When Cs2AuI7 (I4/mmm) is calculated with r2SCAN+rVV10, the enthalpy of formation is -0.77 eV atom⁻¹.